Computed values

Crystal; Space group; System; Functional; Remark; Result
Pd4ZnCuAl2; Cmmm; -; r²SCAN+SOC; -; formation energy from the elements -0.69 eV/atom
InAl2P3; P3m1; at 3 GPa; HSE03; -; theoretical energy band gap 1.67 eV
Mg2CdO3; P-6m2; -; AM05; doubtful: it includes the strain energy of another functional's geometry; formation energy from the elements -1.95 eV/atom
LaCo2Si2; I4/mmm; on the lattice of LaOs2Si2; HISS; -; theoretical energy band gap 0.00 eV